DFT results

Formula & Functional & Remark & d_min(adatom–Ga) at the lowest-energy adsorption site [Å] & had at the global-minimum site (zero at the clean surface's outermost atom) [Å] & net atomic charge from Bader analysis at the most stable site [e] & Adatom spin moment magnitude (Hirshfeld) at the preferred adsorption site [Bohr magnetons] \\
\hline
Mn monomer on bare GaAs(110) & r2SCAN+rVV10 & - & 2.50 & 0.48 & 0.77 & 4.66 \\
isolated Co adatom on Ta(110) whose top layer contains Ga at a fraction of 1/4 & r2SCAN+rVV10 & the added element's arrangement is assumed & 2.36 & 1.29 & -0.60 & 1.58 \\